DFT results

DFT-r2SCAN run on Ra3MgTa2O9 (P-3m1, #164) finished: absolute value of eQV_zz/h at the tantalum nucleus = 250 MHz, highest Ta NQR frequency = 53.5 MHz
DFT-r2SCAN run on Zr3Rh2PdZnAl2 (Amm2, #38) finished: absolute value of eQV_zz/h at the aluminum nucleus = 3.63 MHz, highest Al NQR frequency = 1.05 MHz
DFT-r2SCAN run on MgGaAl4 (Cmmm, #65) finished: absolute value of eQV_zz/h at the gallium nucleus = 10.7 MHz, highest Ga NQR frequency = 5.38 MHz
r2SCAN+U run on ZnVF6 (P-1, #2) finished: absolute value of eQV_zz/h at the vanadium nucleus = 13.8 MHz, highest V NQR frequency = 2.95 MHz
DFT-r2SCAN run on MgGa6Al2 (C2/c) finished: absolute value of eQV_zz/h at the aluminum nucleus = 7.84 MHz, highest Al NQR frequency = 2.27 MHz
DFT-r2SCAN run on HfV6Sn4 (R-3m, #166) finished: absolute value of eQV_zz/h at the vanadium nucleus = 6.94 MHz, highest V NQR frequency = 1.48 MHz
DFT-r2SCAN run on PrRu2B2 (Fddd, #70) finished: absolute value of eQV_zz/h at the boron nucleus = 1.08 MHz, highest B NQR frequency = 0.587 MHz
DFT-r2SCAN run on Ga2GeV12S24 (Imm2, #44) finished: absolute value of eQV_zz/h at the germanium nucleus = 6.28 MHz, highest Ge NQR frequency = 1.05 MHz
DFT-r2SCAN run on Zn2GeAs4 (Pnma) finished: absolute value of eQV_zz/h at the germanium nucleus = 7.73 MHz, highest Ge NQR frequency = 1.26 MHz
r2SCAN+U run on Na2Co(CO3)2 (P-1) finished: absolute value of eQV_zz/h at the cobalt nucleus = 94.5 MHz, highest Co NQR frequency = 19.9 MHz, carbon electric field gradient (Vzz) = 3.05 ×10²¹ V/m², carbon electric field gradient (EFG) asymmetry parameter = 0.02
DFT-r2SCAN run on NiCoVS4 (Imma, #74) finished: absolute value of eQV_zz/h at the cobalt nucleus = 23.0 MHz, highest Co NQR frequency = 4.59 MHz, vanadium electric field gradient (Vzz) = 2.93 ×10²¹ V/m², vanadium electric field gradient (EFG) asymmetry parameter = 0.50, absolute value of eQV_zz/h at the vanadium nucleus = 3.68 MHz, highest V NQR frequency = 0.767 MHz
DFT-r2SCAN run on Sr6ZnNb2O12 (C2/m, #12) finished: absolute value of eQV_zz/h at the niobium nucleus = 14.4 MHz, highest Nb NQR frequency = 2.38 MHz
r2SCAN+rVV10 run on BiAlSe2 (C2/c, #15) finished: absolute value of eQV_zz/h at the aluminum nucleus = 1.63 MHz, highest Al NQR frequency = 0.450 MHz, selenium electric field gradient (Vzz) = 9.46 ×10²¹ V/m², selenium electric field gradient (EFG) asymmetry parameter = 0.06
DFT-r2SCAN run on NiPdSi2 (P2_1/m, #11) finished: absolute value of eQV_zz/h at the palladium nucleus = 66.0 MHz, highest Pd NQR frequency = 19.2 MHz
DFT-r2SCAN run on Ca3Pd4Ge4 (I-43m) finished: absolute value of eQV_zz/h at the palladium nucleus = 1.93 MHz, highest Pd NQR frequency = 0.579 MHz, germanium electric field gradient (Vzz) = -10.2 ×10²¹ V/m², germanium electric field gradient (EFG) asymmetry parameter = 0.00, absolute value of eQV_zz/h at the germanium nucleus = 48.2 MHz, highest Ge NQR frequency = 8.04 MHz
r2SCAN+U run on Tl3MgNi2F9 (P-3m1) finished: absolute value of eQV_zz/h at the nickel nucleus = 0.027 MHz, highest Ni NQR frequency = 0.014 MHz